DFT results

C4 Nb2 Ta1 Ti1 (No. 10), scandium-for-tantalum substitution, substitution level 1/4 / PET-OMat-S (machine-learned potential) / substitution energy E_sub: -0.28 eV
O2 Si1, (0001) thin film, approximately 7 Å thick, with S on the outermost O sites / PBEsol+D3(BJ) / ionization potential: 6.93 eV
Ga2 Se1 Te1 (No. 164) / r²SCAN+D3(BJ) / conduction-band effective mass: 0.29 m0
Ge1 S3 Se1 Sn1 (No. 6) / optB88-vdW / average volume per atom: 22.8 Å3/atom
anatase (TiO₂) / hybrid DFT (HSE06) / calculated band gap E_g: 3.64 eV [experiment: band gap 3.29 eV (anatase)]
O6 Sr2 Ti1 Zr1 (No. 83) / hybrid DFT (HSE06) (remark: doubtful: it includes the strain energy of another functional's geometry) / ΔH_mix relative to SrTiO₃ (P4/mbm) and SrZrO₃ (P4/mbm): 23.59 meV/atom
ZnS (R3m) / revPBE / calculated largest gap near E_F: 2.567 eV / calculated gap between the highest occupied and lowest unoccupied levels: 2.567 eV [experiment: ZnS (phase not stated): band gap 3.7 eV (298 K)]
3C-SiC, arsenic-for-carbon substitution, substitution level 1/27 / DFT (LDA) (remark: doubtful) / net μ_spin per cell: 0.002 μB / maximum local spin moment: 0.000 μB
HfTiGeSi3 (C2), neutral Hf-on-Ge antisite, 36-atom cell / r²SCAN+SOC / density of states within about 0.4 eV of the Fermi energy: 0.361 states/eV per atom
Mo1 O6 W1 (No. 2) / PET-OMat-S (machine-learned potential) / Θ_D (elastic): 352.1 K
ScGaN2 (P3m1), (11-20) surface, 10.1 Å film / PET-OMat-S (machine-learned potential) / surface energy γ: 1.28 J/m²
Al5 B1 P6 (No. 8), neutral aluminum interstitial, supercell size: 36 atoms / DFT (PBE) / largest displacement magnitude among host-lattice atoms: 1.919 Å
(110)-oriented θ-Al₂O₃ surface (No. 12), film thickness 5.7 Å / DFT (LDA) / ionization potential: 7.58 eV
Hf1 Ni2 Si2 (No. 139), zirconium-for-hafnium substitution, substitution level 1/5 / DFT (PBE) / lattice constant a: 3.757 Å / c: 9.691 Å / average nearest-neighbor distance at the 16-coordinate dopant site: 2.985 Å / lattice volume change on a per-atom basis: 0.285 %
Ru, (10-10) film, about 12 Å thick, with Fe for the outermost Ru / DFT (PBEsol) / net magnetic moment μ: 0.45 μB/atom
As3 Bi2 Ca3 P1 Zn6 (No. 157) / PW91 / density of states within about 0.4 eV of the Fermi energy: 0.046 states/eV per atom
wurtzite CdSe (P63mc), (10-10) surface, 7.4 Å film / HSEsol / calculated band gap E_g: 2.22 eV [experiment: bulk CdSe (hexagonal, P63mc): band gap 1.74 eV]
wurtzite CdTe (P63mc), (11-20) surface, 11.7 Å film / revPBE+D3(BJ) / ionization potential: 4.94 eV [experiment: CdTe (F-43m): ionisation energy 5.8 eV]
SnZn4O5 (I-4) / DFT (PBE) / average volume per atom: 13.8 Å3/atom
Al2 Ga1 In3 P6 (No. 115), neutral phosphorus-site vacancy (site 3 of 3), 24-atom cell, chemical potentials of the pure elements / r²SCAN+D3(BJ) (remark: doubtful: it includes the strain energy of another functional's geometry) / formation enthalpy: 3.34 eV
Cu3 Sn1 (No. 194), indium-for-tin substitution, substitution level 1/6 / DFT (PBE) / density of states within about 0.4 eV of the Fermi energy: 0.280 states/eV per atom
As1 Ga3 P1 Sb1 (No. 156), neutral antisite phosphorus on the arsenic sublattice, 24-atom cell, chemical potentials of the pure elements / DFT (PBEsol) (remark: doubtful) / formation enthalpy: -0.07 eV
C3 Ge1 Si8 (No. 156) / GFN1-xTB (tight binding) / density of states within about 0.4 eV of the Fermi energy: 0.139 states/eV per atom
(11-20)-oriented Pb1 S1 Sn1 Te1 surface (No. 160), film thickness 6.6 Å / DFT (PBE) / E_vac − E_CBM: 3.98 eV
Al1 N2 Sc1 (No. 164), cadmium-for-aluminum substitution (site 1 of 2), substitution level 1/12 / DFT (PBEsol) / substitution energy E_sub: 5.70 eV
Al6 As3 P1 Sb2 (No. 157) / DFT (PBEsol) / harmonic mean of the directional hole effective masses: 0.280 m0 / Voigt–Reuss–Hill shear modulus: 34.76 GPa / isotropic Young's modulus in the Voigt–Reuss–Hill (VRH) scheme: 88.90 GPa / highest phonon frequency at q = 0 for the cell used in the calculation: 421.1 1/cm / ΔH_mix relative to Al₂PAs (P3m1) and Al₂SbAs (P3m1): -6.381 meV/atom / Poisson's ratio from the Hill-averaged bulk and shear moduli: 0.279
C2 Mn1 Nb4 S4 (No. 10) / DFT (PBEsol) / density of states within about 0.4 eV of the Fermi energy: 0.454 states/eV per atom / spin polarisation near the Fermi level: -11.69 % / maximum local spin moment: 1.678 μB
Cd1 Mg1 Se5 Zn3 (No. 160) / DFT (PBEsol) / lattice constant a: 4.081 Å / c: 50.48 Å / ρ: 4.981 g cm⁻³ / mean NN distance: 2.472 Å / shortest interatomic distance: 2.432 Å
Co4 Ge3 Si1 (No. 8) / DFT (r2SCAN) / density of states within about 0.2 eV of the Fermi energy: 0.472 states/eV per atom
(11-20)-oriented Al1 In1 N2 surface (No. 156), film thickness 5.0 Å / revPBE+D3(BJ) / E_vac − E_CBM: 4.29 eV
As1 O5 Ta1 (No. 15) / DFT (PBEsol) / average volume per atom: 13.8 Å3/atom
LaBC (I4mm) / LAK / density of states within about 0.4 eV of the Fermi energy: 0.321 states/eV per atom